formula  symmetry  case  theory  typical Ta–Ta nearest-neighbor distance [Å]  typical dNN(Ta→Si) [Å]  typical Si–Si nearest-neighbor distance [Å]
TaSi2 (tantalum disilicide)  P6_222, no. 180  random distribution of tantalum vacancies, 17% of Ta sites, equivalent to 5.8 per 100 total lattice sites  DFT (PBEsol)  3.17  2.58  2.53